{"formula": "CuPt-ordered In0.5Ga0.5As", "case": "(11-20) surface, thickness t = 6.2 Å", "xc": "PBEsol+D3", "electron affinity (EA) [eV]": 4.6}
{"formula": "hexagonal NaMo3Se3", "sg": "P63/m", "case": "(0001) surface, thickness t = 9.0 Å", "xc": "DFT-PBE", "electron affinity (EA) [eV]": 4.4}
{"formula": "Cr4O4BrCl3", "case": "atomically thin sheet", "xc": "HSEsol", "remark": "doubtful", "electron affinity (EA) [eV]": 4.1}
{"formula": "rhombohedral ordered AlTe0.5Se0.5", "sg": "R3m", "case": "atomically thin sheet, 1-layer", "xc": "r²SCAN+rVV10", "remark": "doubtful", "electron affinity (EA) [eV]": 3.6}
{"formula": "sinoite (Si2N2O)", "case": "(010) surface, thickness t = 11.0 Å", "xc": "DFT-r2SCAN", "electron affinity (EA) [eV]": 3.2}
{"formula": "Sb4SeTe5", "sg": "P2/m", "case": "sheet, 3 layers", "xc": "r²SCAN+D3(BJ)", "electron affinity (EA) [eV]": 4.4}
{"formula": "rhombohedral MgGeN2", "sg": "R3m", "case": "(11-20) surface, thickness t = 4.8 Å", "xc": "DFT-PBEsol", "electron affinity (EA) [eV]": 4.4}
{"formula": "trigonal MgZn2S3", "sg": "P3m1", "case": "(11-20) surface, thickness t = 7.7 Å", "xc": "PW91", "electron affinity (EA) [eV]": 3.4}
{"formula": "MgO", "sg": "Fm-3m", "case": "(110) surface, 9.0 Å film", "xc": "PBE+D3", "electron affinity (EA) [eV]": 2.6, "lab value": "MgO (Fm-3m): electron affinity = 0.85 eV"}
{"formula": "monoclinic GeSi2N4", "sg": "P21/m", "case": "(100) surface, thickness t = 13.5 Å", "xc": "PBEsol+D3(BJ)", "electron affinity (EA) [eV]": 5.7}
{"formula": "wurtzite CdS", "sg": "P63mc", "case": "(11-20) surface, 6.2 Å film", "xc": "PBE+D3", "electron affinity (EA) [eV]": 3.9, "lab value": "CdS (P63mc): electron affinity = 4.5 eV (approximate value)"}
{"formula": "MgLa2TiO6", "sg": "P21/c", "case": "(010) surface, 11.1 Å film", "xc": "DFT-PBE", "electron affinity (EA) [eV]": 2.7}
{"formula": "rhombohedral Sr2F3Cl", "sg": "R3m", "case": "(11-20) surface, thickness t = 4.2 Å", "xc": "PBE+D3(BJ)", "electron affinity (EA) [eV]": 1.6}
{"formula": "rhombohedral Ga5N2P2As", "sg": "R3m", "case": "(11-20) surface, thickness t = 7.2 Å", "xc": "DFT-r2SCAN", "electron affinity (EA) [eV]": 4.1}
{"formula": "VNbO4", "sg": "I-4m2", "case": "(100) surface, 7.7 Å film", "xc": "LDA+U", "electron affinity (EA) [eV]": 5.0}
{"formula": "orthorhombic BaH2", "sg": "Pnma", "case": "(010) surface, thickness t = 8.2 Å", "xc": "PBE0", "electron affinity (EA) [eV]": 0.5}
{"formula": "LiAsSe2", "sg": "Cc", "case": "(010) surface, 13.5 Å film", "xc": "revPBE+D3(BJ)", "electron affinity (EA) [eV]": 4.4}
{"formula": "cubic AlSb", "sg": "F-43m", "case": "(110) surface, thickness t = 13.2 Å", "xc": "DFT-PBE", "electron affinity (EA) [eV]": 4.1, "lab value": "electron affinity = 3.65 eV (single crystal, (110) face, photoelectric threshold minus gap)"}
{"formula": "Bi2Sb2SeTe5", "sg": "Cm", "case": "(010) surface, 8.6 Å film", "xc": "DFT-PBE", "electron affinity (EA) [eV]": 4.1}
{"formula": "monoclinic ordered Ge0.5Si0.5O2", "sg": "P21/c", "case": "(001) surface, thickness t = 9.4 Å", "xc": "DFT-PBEsol", "electron affinity (EA) [eV]": 4.7}
{"formula": "γ-CuBr", "case": "(110) surface, thickness t = 6.1 Å", "xc": "DFT-HSE06", "electron affinity (EA) [eV]": 3.9}
{"formula": "monoclinic BaThTe4", "sg": "C2/m", "case": "(110) surface, thickness t = 11.4 Å", "xc": "DFT-r2SCAN", "electron affinity (EA) [eV]": 3.6}
{"formula": "tetragonal Al3NAs2", "sg": "I-4m2", "case": "(100) surface, thickness t = 9.4 Å", "xc": "HSE06@PBE", "electron affinity (EA) [eV]": 4.0}
{"formula": "rhombohedral BiSbTe3", "sg": "R3m", "case": "atomically thin sheet, 1-layer", "xc": "DFT (LDA)", "electron affinity (EA) [eV]": 4.5}
{"formula": "monoclinic Al2GeSiO7", "sg": "Cm", "case": "(010) surface, thickness t = 3.9 Å", "xc": "HSE06@PBE", "electron affinity (EA) [eV]": 4.1}
{"formula": "trigonal InGa2PAs2", "sg": "P3m1", "case": "(11-20) surface, thickness t = 8.2 Å", "xc": "DFT-r2SCAN", "electron affinity (EA) [eV]": 3.8}
{"formula": "monoclinic ordered Sb2Se1.5Te1.5", "sg": "C2/m", "case": "(010) surface, thickness t = 4.1 Å", "xc": "DFT-r2SCAN", "electron affinity (EA) [eV]": 3.6}
{"formula": "tetragonal Mg2CdZnO4", "sg": "P4mm", "case": "(110) surface, thickness t = 11.1 Å", "xc": "DFT-PBEsol", "electron affinity (EA) [eV]": 3.9}
{"formula": "monoclinic Hf3S5Se", "sg": "Cm", "case": "atomically thin sheet, number of layers: 2", "xc": "rVV10", "electron affinity (EA) [eV]": 5.3}
{"formula": "TiGeO4", "sg": "P21/c", "case": "(001) surface, 4.9 Å film", "xc": "optB88-vdW", "electron affinity (EA) [eV]": 4.9}
{"formula": "InGaSSe", "case": "atomically thin sheet", "xc": "DFT-PBE", "remark": "doubtful", "electron affinity (EA) [eV]": 4.7}
{"formula": "cubic Li2O", "sg": "Fm-3m", "case": "(111) surface, thickness t = 13.4 Å", "xc": "vdW-DF-cx", "electron affinity (EA) [eV]": 0.4}